When Al2CuCo (I4/mmm) (under uniaxial strain of -1% in the [110] direction) is calculated with GGA-PBEsol, the atomic volume is 12.0 Å3/atom.

When TaGeNi12Ga2 (I4/mmm) (-1.5% biaxial strain in the (001) plane) is calculated with r²SCAN, the atomic volume is 11.2 Å3/atom.

We ran HSE on C4H7BrINS2 (Cc) and found that its calculated direct gap Eg,dir is 3.658 eV and its hole effective mass (harmonic mean over directions) is 6.782 m_0.

When Al5Au3 (Pmmm) is calculated with MS-PBEl, the DOS near EF (about ±0.2 eV) is 0.335 states/eV per atom.

We ran GGA-PBEsol on ZnFe2Si (P4/mmm) (under uniaxial strain of +3% in the [001] direction) and found that its strain averaged over the two transverse directions is -0.982 %.

We ran evGW@r²SCAN on TlOBr (Pmmn) and found that its calculated energy band gap is 1.52 eV.

We ran SevenNet-0 (machine-learned potential) on HgAgF5 (Immm) (remark: doubtful: it relaxed to a cell whose proportions differ from the given one's by over 8%) and found that its lowest Γ-point phonon frequency excluding acoustic modes (imaginary reported as negative) is -116.7 cm⁻¹.

We ran LDA on TaMn4Au (F-43m) (remark: doubtful) and found that its E_form is -0.05 eV atom⁻¹.

We ran r²SCAN on Al4NiCo2Ir (R-3m) and found that its atomic volume is 12.2 Å3/atom.

We ran GGA-PBEsol on a nanosheet of indium(III) chloride (cell parameters taken from InBr3) and found that its conduction-band effective mass is 0.76 m_0.

When CaEuFe4Si4 (Cmmm) (-2% biaxial strain in the (010) plane) is calculated with PBEsol+SOC, the calculated energy band gap is 0.00 eV.

When IrCoGe2 (P21) (under uniaxial strain of +1.6% in the [001] direction) is calculated with optB88-vdW, the calculated energy band gap is 0.00 eV.